Calculations on Ir4Pd2In5Ga in I4/mmm with AM05 (remark: doubtful: it includes the strain energy of another functional's geometry) yield a mixing enthalpy with respect to P4/mmm Ir2PdGa3 and P4/mmm Ir2PdIn3 of 7.284 meV atom⁻¹.